First-principles data

Within DFT (LDA), hexagonal WSnSe4 (space group P-6m2, No. 187) is found to have a DOS near EF (about ±0.4 eV) of 0.317 states/eV per atom.
Within DFT-PBEsol, the (110) surface of CoAgAl2 (space group P4/mmm) (4.0 Å film) is found to have a surface energy of 1.7 J/m^2.
Within DFT-PBE, a (11-20) slab of rhombohedral ZnGeN2 (zinc germanium nitride) (space group R3m, No. 160) (6.4 Å slab) is found to have a CBM depth below vacuum of 4.9 eV.
Within PET-OMAD-S (machine-learned potential), rhombohedral ordered Mg0.2Hg0.2Zn0.6S (space group R3m, No. 160) is found to have a C44 of 21.05 GPa, an isotropic Poisson ratio (VRH) of 0.337, a polycrystalline longitudinal sound velocity of 4.638 km/s, a S-wave velocity of the polycrystalline material of 2.302 km/s and a θD from the mean sound velocity of 278.8 K.
Within WC, the monoclinic CSi7 (010) surface (space group Cm, No. 8) (9.1 Å slab) is found to have a vacuum work function of 4.9 eV.
spinel manganese chromite was studied in DFT-PBE, where its maximum atom-resolved spin moment equals 4.252 μB.
An iron substitutional on palladium in monoclinic PtPdSi2 (space group P2_1/m, No. 11) (biaxially strained by -3% in the ordered crystal's own (010) plane, 1 out of 8) was studied in DFT-PBEsol, where its DOS near EF (about ±0.4 eV) equals 0.236 states/eV per atom.
the rhombohedral MgZrN2 (11-20) surface (space group R-3m, No. 166) (6.4 Å slab) was studied in r2SCAN+rVV10 (remark: doubtful: it includes the strain energy of another functional's geometry), where its surface energy equals 2.7 J/m^2.
PtGe4 (space group P4/nbm) was studied in DFT-r2SCAN (remark: doubtful: it includes the strain energy of another functional's geometry), where its enthalpy of formation equals 0.0 eV/atom.
The neutral hydrogen interstitial in tetragonal Zr2As3Se (space group P4mm, No. 99) (supercell size: 24 atoms) was studied in rVV10, where its DOS near EF (about ±0.4 eV) equals 0.248 states/eV per atom.
Within HSE06@PBE, Cs3BrI2 (space group P4/mmm) is found to have a calculated direct gap Eg,dir of 4.954 eV.
A (0001) slab of rhombohedral Ag (silver) (space group R-3m, No. 166) (7.3 Å slab) was studied in rev-vdW-DF2 (remark: doubtful: the k-mesh, or the interpolation on it, may be too coarse), where its vacuum work function equals 4.8 eV. In the lab, Ag (Fm-3m) shows a work function of 4.74 eV.
The (0001) surface of α-quartz GeO2 (space group P3221) (7.6 Å film) was studied in HSE06@PBE, where its calculated direct gap Eg,dir equals 4.470 eV. Experiment gives bulk GeO2 (hexagonal, quartz type, P3121) a band gap of 6.6 eV.
the NaCl-type sodium bromide (110) surface (16.7 Å slab) was studied in DFT-PBE (remark: doubtful: it includes the strain energy of another functional's geometry), where its surface energy equals 0.2 J/m^2. Measurements on NaBr (Fm-3m) find a surface energy of 0.178 J/m² ((001) face, extrapolated to 0 K, cleavage or contact angle).
Within DFT-PBEsol, NiAl2 (space group P-3m1) is found to have a lattice constant a of 2.778 Å, a lattice parameter c of 6.049 Å, a crystallographic density Dx of 4.626 g cm⁻³, a ⟨dNN⟩ of 2.455 Å and a closest atom–atom distance of 2.455 Å.
trigonal Si2Sb3AsO14 (space group P3, No. 143) was studied in SCAN (remark: doubtful: it includes the strain energy of another functional's geometry), where its enthalpy of formation equals -1.7 eV/atom.